Simulation summary

HfZr8Co2 (space group P-1) by r2SCAN → nearest neighbours (Hf–Co) 2.52 Å, nearest neighbours (Zr–Co) 2.55 Å
monoclinic CrCo$_3$As$_4$ (space group Pm) by HSE06 → calculated band gap 0.00 eV
monoclinic Sr$_5$CaSe$_6$ (space group C2/m) by r²SCAN+rVV10 → electrons per atom (filled shells, Se 4p) 5.5, band centre from the valence band top (filled shells, Se 4p) -1.24 eV
CrO2 (space group Pnma) by r²SCAN+U → field gradient Vzz (Cr) -4.63 ×10²¹ V/m², field gradient's asymmetry (Cr) 0.56, quadrupole coupling size (Cr) 16.8 MHz, highest NQR line (Cr) 8.82 MHz